First-principles data

Q: What does DFT-r2SCAN give for HfMoB2C (space group P-6m2, No. 187)?
A: The density is 10.16 g/cm³, the energy above competing phases is 194 meV/atom, the cohesive energy is 6.95 eV/atom and the states at Fermi level is 0.45 per eV per atom.

Q: What does DFT-r2SCAN give for ZrAl2 (space group Fd-3m)?
A: The net magnetic moment is 0.00 μB per atom.

Q: What does DFT-r2SCAN give for the (001) facet of HfHg (space group P4/mmm, No. 123)?
A: The surface energy is 0.54 J/m².

Task: estimate the DFT-r2SCAN result for LiAu14Zn10In3 (space group P63/mmc, No. 194).
Answer: density 13.11 g/cm³, energy above competing phases 9 meV/atom and states at Fermi level 0.24 per eV per atom

Task: estimate the r2SCAN+D4 result for AcC9 (space group P-3m1, No. 164).
Answer: calculated band gap 0.00 eV

Q: What does DFT-r2SCAN give for the (100) surface of La2SnO (space group P21/c)?
A: The surface energy is 0.58 J/m².

Task: estimate the DFT-r2SCAN result for La5RuGe3 (space group Pnma, No. 62) (spin polarisation off).
Answer: density 6.73 g/cm³, cohesive energy 4.98 eV/atom and states at Fermi level 0.369 per eV per atom

Task: estimate the DFT-r2SCAN result for the Vac_O^{0} defect in Ba4ZnInNb2O12 (space group P4/mmm, No. 123) (O-rich regime).
Answer: formation energy -0.63 eV

Task: estimate the DFT-r2SCAN result for the (110) facet of pyrochlore Y2Ge2O7.
Answer: ionization potential 6.00 eV

Q: What does DFT-HSE06 give for HgZn2SiS5 (space group P1, No. 1)?
A: The calculated band gap is 3.10 eV.

Q: What does DFT-r2SCAN give for Cu3HgTeI3 (space group R3m, No. 160)?
A: The calculated band gap is 0.37 eV.

Q: What does G0W0 from r2SCAN (with r2SCAN's spin-orbit coupling added) give for Li3CdAsSe (space group R-3m, No. 166)?
A: The calculated least direct gap by G0W0 with spin-orbit coupling is 1.95 eV and the calculated excess of the least direct gap over the band gap by G0W0 with spin-orbit coupling is 0.00 eV.